First-principles data

optB88-vdW//rev-vdW-DF2 predicts that CH₄ adsorbate on Al/Cu-terminated θ-phase CuAl₂(101) (remark: the same calculation in rev-vdW-DF2 missed its lab check) has a chemisorption or physisorption energy (negative if bound) of -0.15 eV.
r2SCAN+rVV10 predicts that CO2 adsorbed on GaN(0001), with NH2 on three in four of the top Ga atoms and NH3 on the rest (coverage 0.95 per nm², intact) (remark: not checked against measurements; the slab has an unscreened polarization field; at best metastable, as a reacted form is lower in r2SCAN+rVV10) has an E_slab+ads − E_slab − E_ads,free of -0.24 eV.
vdW-DF2 predicts that SiH2(NHtBu)2 adsorbed on bare Ta(110) (not dissociated, surface concentration 0.81E14 cm-2) (remark: the same calculation in r2SCAN+rVV10 missed its lab check; at best metastable, as a reacted form is lower in r2SCAN+rVV10) has an E_slab+ads − E_slab − E_ads,free of -1.62 eV.
r2SCAN+rVV10 predicts that adsorbed B₂H₆ on hydroxylated bixbyite-type In₂O₃(111), 3.4 bridging OH/nm² (not dissociated, surface concentration 0.56E14 cm-2) (remark: not checked against measurements; at best metastable, as a reacted form is lower in r2SCAN+rVV10) has an E_slab+ads − E_slab − E_ads,free of -0.49 eV.
r2SCAN+rVV10//rev-vdW-DF2 predicts that SiCl4 adsorbed on Si-terminated Mo3Si(110) precovered with 7.4 Br per nm² (1.35 nm² cell) (remark: the same calculation in rev-vdW-DF2 missed its lab check on clean surfaces) has a chemisorption or physisorption energy (negative if bound) of -0.38 eV and an adsorption energy relative to that on the clean surface (positive = destabilized) of 0.10 eV.
HSE06-D3//r2SCAN+rVV10 predicts that SiMe3Cl adsorbed on diamond(111), with one H on each top C atom (not dissociated, surface concentration 1.14E14 cm-2) (remark: not checked against measurements) has an E_slab+ads − E_slab − E_ads,free of -0.39 eV.
rev-vdW-DF2 predicts that Ir(CH2CHCH2)3 adsorbed on Ir(211) precovered with 7.7 CO per nm² (1.82 nm² cell) (remark: this method missed its lab check on clean surfaces) has a chemisorption or physisorption energy (negative if bound) of -2.50 eV and an adsorption energy relative to that on the clean surface (positive = destabilized) of 3.02 eV.
HSE06-D3//r2SCAN+rVV10 predicts that Ru(EtCp)2 adsorbed on aminated monoclinic HfO2(001), with 3.8 bridging NH2 and 3.8 bridging OH per nm² (not dissociated, surface concentration 0.95E14 cm-2) (remark: not checked against measurements; the surface is metastable, as it has a lower form) has an E_slab+ads − E_slab − E_ads,free of -1.15 eV.
rev-vdW-DF2//r2SCAN+rVV10 predicts that acetic acid adsorbed on Ge(111), with one H on each top Ge atom (not dissociated, surface concentration 0.80E14 cm-2) (remark: not checked against measurements) has an E_slab+ads − E_slab − E_ads,free of -0.21 eV.
optB88-vdW//rev-vdW-DF2 predicts that Co(Me-amd)2 adsorbed on Si-terminated CoSi2(111) precovered with 6.1 I per nm² (1.49 nm² cell, Me-amd: N,N'-dimethylacetamidinate) (remark: the same calculation in rev-vdW-DF2 missed its lab check on clean surfaces; an adsorbed state may be short-lived; the search may have missed a lower arrangement of the layer) has a chemisorption or physisorption energy (negative if bound) of -1.43 eV.
ωB97M-V//r2SCAN+rVV10 gives Cl₂/α-cristobalite SiO₂(101) with 4.9 F nm⁻² (not dissociated, surface concentration 0.61E14 cm-2) (remark: not checked against measurements) an E_slab+ads − E_slab − E_ads,free of -0.27 eV.
rev-vdW-DF2 predicts that MoOBr adsorbed on Mo/Si-terminated tetragonal MoSi2(110) (remark: this method missed its lab check) has a chemisorption or physisorption energy (negative if bound) of -5.53 eV and a formation energy referenced to solid Mo and gas-phase HBr, H₂O and H₂ of -2.14 eV.
rev-vdW-DF2 predicts that Al(CH₃)Cl₂/Rh(100) (remark: this method missed its lab check; some starts fell apart, so it may be short-lived) has a chemisorption or physisorption energy (negative if bound) of -2.34 eV and a formation energy referenced to solid Al and gas-phase CH₄, HCl and H₂ of -3.87 eV.
HSE06-D3//r2SCAN+rVV10 predicts that HfCp(NMe2)3 adsorbed on bare GaAs(110) (coverage 0.74 per nm², intact) (remark: the same calculation in r2SCAN+rVV10 missed its lab check) has an E_slab+ads − E_slab − E_ads,free of -1.67 eV.
r2SCAN+rVV10//rev-vdW-DF2 predicts that I* on Al/Sc-terminated Al₃Sc(111) bearing 6.0 I* per nm² (A = 1.16 nm²) (remark: the same calculation in rev-vdW-DF2 missed its lab check on clean surfaces) has a chemisorption or physisorption energy (negative if bound) of -2.36 eV and an adsorption energy relative to that on the clean surface (positive = destabilized) of 0.74 eV.
rev-vdW-DF2 gives RuCp2 adsorbed on bare Cu(110) (coverage 0.93 per nm², intact) (remark: the same calculation in r2SCAN+rVV10 missed its lab check; partly dissociated, with a bond stretched by over 18%) an E_slab+ads − E_slab − E_ads,free of -0.55 eV.
ωB97M-V//r2SCAN+rVV10 predicts that ZrCl₄ on chlorinated α-Al₂O₃(0001) (5.1 nm⁻² terminal Cl, 5.1 nm⁻² bridging OH) (not dissociated, surface concentration 0.73E14 cm-2) (remark: not checked against measurements) has an E_slab+ads − E_slab − E_ads,free of -0.46 eV.
r2SCAN+rVV10//rev-vdW-DF2 gives Si₂H₆ on TaSi₂(101̄2) with Si termination and an F precoverage of 15.7 per nm² (A = 1.53 nm²) (remark: the same calculation in rev-vdW-DF2 missed its lab check on clean surfaces; the surface itself rearranges; the layer rearranges into a lower form than its reference; it may split as it lands; the layer has a lower arrangement that the search missed; the search may have missed a lower arrangement of the layer; may include a further rebuilding of the surface) a chemisorption or physisorption energy (negative if bound) of -0.50 eV.
optB88-vdW//rev-vdW-DF2 gives N₂ adsorbed on the Ru(0001) surface with 1.9 preadsorbed Cp ligands per nm² (A = 1.59 nm²) (remark: the same calculation in rev-vdW-DF2 missed its lab check on clean surfaces) a chemisorption or physisorption energy (negative if bound) of -0.85 eV.
r2SCAN+rVV10 predicts that CH4 adsorbed on bare Au(111) (coverage 0.86 per nm², intact) (remark: this method missed its lab check; the real surface's reconstruction is left out) has an E_slab+ads − E_slab − E_ads,free of -0.18 eV.
ωB97M-V//r2SCAN+rVV10 predicts that the SiH₃/monoclinic ZrO₂(1̄11) adsorption system, bare surface (not dissociated, surface concentration 0.75E14 cm-2) (remark: not checked against measurements) has an E_slab+ads − E_slab − E_ads,free of -1.89 eV.
optB88-vdW//rev-vdW-DF2 gives SiH2Cl2 adsorbed on Ru/Si-terminated CsCl-type RuSi(110) precovered with 16.5 Ru per nm² (A = 0.97 nm²) (remark: the same calculation in rev-vdW-DF2 missed its lab check on clean surfaces; the program warned about an electronic state; an adsorbed state may be short-lived; it may split as it lands) a chemisorption or physisorption energy (negative if bound) of -0.78 eV.
optB88-vdW//rev-vdW-DF2 predicts that Mo(C₆H₆)(CO)₃ on O/Mo(110) at an O precoverage of 9.1 atoms/nm² (A = 1.75 nm²) (remark: the same calculation in rev-vdW-DF2 missed its lab check on clean surfaces) has a chemisorption or physisorption energy (negative if bound) of -4.15 eV.
HSE06-D3//r2SCAN+rVV10 predicts that SiH(NMe2)3 adsorbed on a free monolayer of WS2 (not dissociated, surface concentration 0.72E14 cm-2) (remark: not checked against measurements) has an E_slab+ads − E_slab − E_ads,free of -0.92 eV.